First-principles data

LAK on r2SCAN geometries run on a-In-Ga-O (cation ratio In:Ga = 1:1), In atom (bonded to 5 O; 2.55 Å from the defect) at an O vacancy holding one H (charge -1; as H on metal; the missing O was bonded to 3 In and 1 Ga; nearest metals In at 1.6 Å, Ga at 1.7 Å, In at 2.4 Å, In at 2.4 Å and Ga at 3.6 Å) (remark: such values missed their lab check, which had only other elements; a learned potential made the glass; metals trap two of the electrons, and in HSE06 such forms are almost never as stable as charge +1) finished: quadrupole coupling C_Q of ¹¹⁵In = -188 MHz
r2SCAN + T-matrix run on 4H-silicon carbide, Na on the Si site, 4H polytype, quasicubic silicon site, -3 charge state (remark: not checked against measurements; the defect's scattering is probably a little low; a charged defect's resonance can depend on the cell's size) finished: lowest resonant phonon-scattering frequency (sharp or broad, from the scattering phase shifts) = 6.1 THz
ωB97X-D3(BJ) run on the transition state of the gas-phase protolysis WH(O)2Cl + H2 → WH2(O)2 + HCl, singlet path finished: magnitude of the imaginary frequency = 492 cm-1, W-H distance (additional bond between the two reactants) = 2.14 Å, W-H Mayer bond order (additional bond between the two reactants) = 0.15, total Hirshfeld charge on the first reactant's atoms = -0.05 e
r²SCAN run on amorphous In-Zn oxide (In:Zn = 1:2), O atom (bonded to 2 In and 2 Zn; 2.55 Å from the defect) at two interstitial H from a split H2 (charge 0; as one H on metal and a hydroxyl; the metals nearest to either H are Zn at 1.6 Å, Zn at 2.4 Å, Zn at 2.4 Å, Zn at 2.5 Å and In at 2.6 Å) (remark: such values missed their lab check; a learned potential made the glass) finished: quadrupole coupling C_Q of ¹⁷O = 1.72 MHz, field-gradient asymmetry η = 0.39